First-principles data

formula & space group & case & theory & remark & result \\
\hline
monoclinic Ga$_{2}$O$_{3}$ & - & hydrogen at an interstitial site next to a substitutional lithium impurity at the gallium site, in its lowest form at each charge & r²SCAN & not checked against measurements & relaxation volume at charge +1, Fermi level at the top of the valence band 3.7 Å3; relaxation volume for q = +1, E$_{F}$ at the CBM 11.0 Å3 \\
rhombohedral perovskite LaAlO$_{3}$ & - & substitutional nitrogen impurity at the oxygen site, in its lowest form at each charge & r²SCAN & rough, as the host's stress is far from linear; not checked against measurements & relaxation volume at charge +3, Fermi level at the top of the valence band 13.8 Å3; relaxation volume for q = +3, E$_{F}$ at the CBM 11.0 Å3; change in formation energy per unit tensile biaxial strain in the (001) plane for charge state +3 with the Fermi level at the valence band maximum -322 meV/%; strain derivative of the defect formation energy for uniaxial stress along [100] (tensile strain positive), charge state +3, E$_{F}$ at the VBM, minimum over defect orientations -129 meV/%; formation energy change per unit tensile strain under [100] uniaxial stress, highest value over orientations, q = +3, E$_{F}$ at the valence band maximum 3 meV/% \\
HfZrO4 & Pc & interstitial Ar, an ordered alloy, in the lowest form on its migration path & GGA-PBEsol & depends on the cell's size; a rival form or path lies close; not checked against measurements & relaxation volume in charge state 0 17.8 Å3 \\
Ni$_{2}$Si & Pnma & substitutional boron impurity at the silicon site & r²SCAN & - & relaxation volume in a 192-site supercell -5.5 Å3; nearest defect atom–Ni distance 2.06 Å; off-centre displacement of the B defect atom from its site 0.14 Å; QTAIM charge of the B defect atom -0.19 e \\
Si & Fd-3m & Hf on Si's site at the intrinsic stacking fault on (111), charge 0 & r2SCAN (VASP) & - & relaxation volume at a bulk-like site far from the fault plane 14.6 Å3 \\
monoclinic HfO$_{2}$ & - & missing oxygen atom next to a substitutional nitrogen impurity at the oxygen site, in its lowest form at each charge & DD-r2SCAN & not checked against measurements & relaxation volume at charge -1, Fermi level at the top of the valence band 1.9 Å3; relaxation volume for q = -1, E$_{F}$ at the CBM 0.6 Å3; change in formation energy per unit tensile biaxial strain in the (001) plane for charge state -1 with the Fermi level at the valence band maximum -38 meV/%; first derivative of the defect formation energy with respect to tensile strain, [100] uniaxial stress, q = -1, Fermi level pinned at the top of the valence band -61 meV/% \\
CuAu-I ordered InGaAs2 & P-4m2 & As on Ga's site, an ordered alloy, in its lowest form at each charge & HSE06 & not checked against measurements & relaxation volume at charge +2, Fermi level at the top of the valence band 8.5 Å3; relaxation volume for q = +2, E$_{F}$ at the CBM 41.8 Å3; change in formation energy per unit tensile biaxial strain in the (001) plane for charge state +2 with the Fermi level at the valence band maximum -97 meV/%; uniaxial-stress strain coefficient of the formation energy along [100], indexed in the tetragonal cell, tensile strain positive, q = +2, Fermi energy at the valence-band edge -48 meV/% \\
alpha-quartz SiO$_{2}$ & P3$_{2}$21 & oxygen interstitial next to a substitutional arsenic impurity at the silicon site, in its lowest form at each charge & HSE06 & not checked against measurements & relaxation volume at charge +1, Fermi level at the top of the valence band 9.7 Å3; relaxation volume for q = +1, E$_{F}$ at the CBM 26.5 Å3; change in formation energy per unit tensile biaxial strain in the (001) plane for charge state +1 with the Fermi level at the valence band maximum -3 meV/%; strain derivative of the defect formation energy for uniaxial stress along [100] (tensile strain positive), charge state +1, E$_{F}$ at the VBM, minimum over defect orientations -11 meV/%; formation energy change per unit tensile strain under [100] uniaxial stress, highest value over orientations, q = +1, E$_{F}$ at the valence band maximum 4 meV/% \\
TiAlN$_{2}$ & I4$_{1}$/amd & $\mathrm{F_{i}}$ diffusion, at rest F takes a site of N and pushes that atom out, at the highest saddle for diffusion in three dimensions, F next to 1 Al and 1 Ti and 2 N & r²SCAN & rough, from a coarse k-mesh & defect relaxation volume 14.8 Å3 \\
ZnO & - & missing oxygen atom next to a substitutional sodium impurity at the zinc site, in its lowest form at each charge & r²SCAN & not checked against measurements & relaxation volume at charge +1, Fermi level at the top of the valence band 13.2 Å3; relaxation volume for q = +1, E$_{F}$ at the CBM 14.9 Å3; change in formation energy per unit tensile biaxial strain in the (001) plane for charge state +1 with the Fermi level at the valence band maximum -158 meV/%; strain derivative of the defect formation energy for uniaxial stress along [100] (tensile strain positive), charge state +1, E$_{F}$ at the VBM, minimum over defect orientations -44 meV/%; formation energy change per unit tensile strain under [100] uniaxial stress, highest value over orientations, q = +1, E$_{F}$ at the valence band maximum -41 meV/% \\
α-Al$_{2}$O$_{3}$ & R$\bar{3}$c & substitutional phosphorus impurity at the aluminum site, in its lowest form at each charge & HSE06 & not checked against measurements & relaxation volume at charge -1, Fermi level at the top of the valence band 10.3 Å3; relaxation volume for q = -1, E$_{F}$ at the CBM 2.1 Å3 \\
baddeleyite (ZrO$_{2}$) & - & fluorine at an interstitial site, in its lowest form at each charge & r²SCAN & not checked against measurements & relaxation volume at charge -1, Fermi level at the top of the valence band 3.8 Å3; relaxation volume for q = -1, E$_{F}$ at the CBM 3.7 Å3; change in formation energy per unit tensile biaxial strain in the (001) plane for charge state -1 with the Fermi level at the valence band maximum 8 meV/%; first derivative of the defect formation energy with respect to tensile strain, [100] uniaxial stress, q = -1, Fermi level pinned at the top of the valence band -15 meV/% \\
C & Fd$\bar{3}$m & hydrogen at an interstitial site next to a substitutional nitrogen atom, in its lowest form at each charge & HSE06 & - & relaxation volume at charge +1, Fermi level at the top of the valence band 4.5 Å3; relaxation volume for q = +1, E$_{F}$ at the CBM 5.3 Å3; change in formation energy per unit tensile biaxial strain in the (001) plane for charge state +1 with the Fermi level at the valence band maximum -230 meV/%; strain derivative of the defect formation energy for uniaxial stress along [110] (tensile strain positive), charge state +1, E$_{F}$ at the VBM, minimum over defect orientations -225 meV/%; formation energy change per unit tensile strain under [110] uniaxial stress, highest value over orientations, q = +1, E$_{F}$ at the valence band maximum -3 meV/% \\
4H-SiC & - & hydrogen at an interstitial site next to a carbon interstitial, in its lowest form at each charge & DD-r2SCAN & not checked against measurements & relaxation volume in charge state 0 14.5 Å3; rate of change of formation energy with (001) in-plane biaxial tensile strain at charge 0 -416 meV/%; rate of change of the formation energy with uniaxial-stress tensile strain along [100], q = 0, lowest value over orientations -223 meV/%; highest slope of formation energy vs. tensile strain among defect orientations, uniaxial stress along [100], charge 0 -52 meV/% \\
Ru & P6$_{3}$/mmc & substitutional scandium atom & r²SCAN & - & relaxation volume in a 216-site supercell 5.2 Å3; nearest defect atom–Ru distance 2.70 Å; QTAIM charge of the Sc defect atom 1.50 e \\
InGaZnO$_{4}$ & P2/m & missing zinc atom, with its cations ordered, in its lowest form at each charge & r²SCAN & not checked against measurements & relaxation volume at charge -2, Fermi level at the top of the valence band -2.4 Å3; relaxation volume for q = -2, E$_{F}$ at the CBM -8.8 Å3; change in formation energy per unit tensile biaxial strain in the (001) plane for charge state -2 with the Fermi level at the valence band maximum -134 meV/%; first derivative of the defect formation energy with respect to tensile strain, [100] uniaxial stress, q = -2, Fermi level pinned at the top of the valence band -33 meV/% \\
Cu$_{2}$Al$_{3}$ & P$\bar{3}$m1 & aluminum antisite on the copper site & r²SCAN & - & relaxation volume in a 180-site supercell 9.6 Å3; nearest defect atom–Al distance 2.53 Å \\
NiSi$_{2}$ & Fm$\bar{3}$m & substitutional zinc impurity at the nickel site & r²SCAN & not checked against measurements & defect relaxation volume 11.4 Å3; formation energy sensitivity to equibiaxial tensile strain in the (001) plane, ∂E$_{form}$/∂ε -71 meV/%; strain coefficient of the formation energy for uniaxial stress along [100], tension positive -21 meV/% \\
CuAl2 & I4/mcm & Ni on Cu's site & r²SCAN & - & relaxation volume in a 192-site supercell -2.8 Å3; nearest defect atom–Cu distance 2.42 Å; QTAIM charge of the Ni defect atom -2.91 e \\
TaN & P$\bar{6}$2m & H trapped at a vacancy of Ta, the lowest of the inequivalent Ta sites, H next to 3 Ta and 6 N & r²SCAN & rough, from a coarse k-mesh & defect relaxation volume -2.0 Å3 \\
GaN & - & substitutional fluorine impurity at the nitrogen site next to a substitutional boron impurity at the gallium site, in its lowest form at each charge & DD-r2SCAN & not checked against measurements & relaxation volume at charge +2, Fermi level at the top of the valence band -4.2 Å3; relaxation volume for q = +2, E$_{F}$ at the CBM 7.9 Å3; change in formation energy per unit tensile biaxial strain in the (001) plane for charge state +2 with the Fermi level at the valence band maximum -31 meV/%; strain derivative of the defect formation energy for uniaxial stress along [100] (tensile strain positive), charge state +2, E$_{F}$ at the VBM, minimum over defect orientations -48 meV/%; formation energy change per unit tensile strain under [100] uniaxial stress, highest value over orientations, q = +2, E$_{F}$ at the valence band maximum 66 meV/% \\
MgO & - & hydrogen at an interstitial site next to a substitutional nitrogen impurity at the oxygen site, in its lowest form at each charge & r²SCAN & the pair may not be bound; not checked against measurements & relaxation volume at charge -2, Fermi level at the top of the valence band 17.3 Å3; relaxation volume for q = -2, E$_{F}$ at the CBM -2.3 Å3; (dE_f/dε_∥)_min over orientations, (001) biaxial strain, tension positive, q = -2, E$_{F}$ = E$_{VBM}$ -275 meV/%; maximum dE_f/dε over defect orientations for biaxial tensile strain in the (001) plane, q = -2, E$_{F}$ at the VBM -237 meV/%; strain derivative of the defect formation energy for uniaxial stress along [110] (tensile strain positive), charge state -2, E$_{F}$ at the VBM, minimum over defect orientations -138 meV/%; formation energy change per unit tensile strain under [110] uniaxial stress, highest value over orientations, q = -2, E$_{F}$ at the valence band maximum -108 meV/% \\
AlN & - & zirconium at an interstitial site, in the lowest form on its migration path & HSE06 & not checked against measurements & relaxation volume at charge +2, Fermi level at the top of the valence band 23.2 Å3; relaxation volume for q = +2, E$_{F}$ at the CBM 37.2 Å3 \\
hafnon (HfSiO$_{4}$) & - & substitutional tin impurity at the hafnium site, in its lowest form at each charge & HSEsol & not checked against measurements & relaxation volume in charge state 0 -1.4 Å3; rate of change of formation energy with (001) in-plane biaxial tensile strain at charge 0 62 meV/%; slope of defect formation energy vs. axial tensile strain, uniaxial stress in the [100] direction, q = 0 29 meV/% \\